Calculated properties

We ran rev-vdW-DF2 on Cs2GeSnBr2Cl4 (I4/mmm) and found that its calculated band gap is 0.68 eV.
We ran PBEsol on zinc-blende CdSe (F-43m) and found that its shear modulus (Hill average) is 15.36 GPa, its Young's modulus (Hill average) is 41.96 GPa, its elastic constant C11 is 63.71 GPa, its elastic constant C12 is 46.26 GPa and its elastic constant C44 is 22.43 GPa. Measurements on CdSe (F-43m) find a Young's modulus of 53 GPa (film, on GaSb (211)B substrate, nanoindentation). Measurements on CdSe (P63mc) find a shear modulus of 15.3 GPa.